Simulation summary

MoO₂* → MoO* + O* on the Si-terminated (101̄1) surface of hexagonal MoSi₂ by harmonic transition-state theory on optB88-vdW//rev-vdW-DF2 (remark: the same calculation in rev-vdW-DF2 missed its lab check on barriers) => log10 of the forward rate coefficient in s⁻¹ at 200 °C 3.5, log10 of the forward rate coefficient in s⁻¹ at 300 °C 5.1, log10 of the forward rate coefficient in s⁻¹ at 400 °C 6.2, log10 of the site-normalized backward rate constant in s⁻¹ at unit coverages, 300 °C 8.2
AlHCl(ads) → AlH(ads) + Cl(ads) on the Ir(111) surface by harmonic transition-state theory on rev-vdW-DF2 (remark: this method missed its lab check on barriers; a bond is so stretched that an adsorbate may be little more than its pieces; the barrier may be far too high, as the path may not begin at the reactant's lowest pose) => log10 of the forward rate coefficient in s⁻¹ at 200 °C -1.9, log10 of the forward rate coefficient in s⁻¹ at 300 °C 0.7, log10 of the forward rate coefficient in s⁻¹ at 400 °C 2.4
reaction Ru(tmm)(CO)3* + O* → Ru(CH2C(CH)CH2)(CO)3* + OH* on Ru(0001) precovered with 10.1 O per nm², 1.59 nm² cell, tmm: trimethylenemethane by harmonic transition-state theory on rev-vdW-DF2 (remark: this method missed its lab check on clean surfaces' barriers; may be too fast, as any rise to the separated fragments isn't counted) => 200 °C forward rate constant per site at unit coverages, log10(k/s⁻¹) -3.0, 300 °C forward rate constant per site at unit coverages, log10(k/s⁻¹) -0.3, 400 °C forward rate constant per site at unit coverages, log10(k/s⁻¹) 1.6
Mo(PF₂)(PF₃)* fragmentation step giving Mo(PF₃)* + PF₂* on an Mo(110) slab by harmonic transition-state theory on RPBE//rev-vdW-DF2 => log10 of the forward rate coefficient in s⁻¹ at 200 °C 10.6, log10 of the forward rate coefficient in s⁻¹ at 300 °C 11.1, log10 of the forward rate coefficient in s⁻¹ at 400 °C 11.4, log10 of the site-normalized backward rate constant in s⁻¹ at unit coverages, 300 °C 10.3
*CH₃CH₂OH → *CH₃CHOH + *H on CO*-precovered Rh(111), 9.9 CO* nm⁻², A = 1.01 nm² by harmonic transition-state theory on rev-vdW-DF2 (remark: this method missed its lab check on clean surfaces' barriers; the barrier may be too high, as the path starts above the reactants' lowest state; the barrier may be too low, as DFT didn't follow the whole path) => log10 of the forward rate coefficient in s⁻¹ at 200 °C 7.5, log10 of the forward rate coefficient in s⁻¹ at 300 °C 8.4, log10 of the forward rate coefficient in s⁻¹ at 400 °C 9.0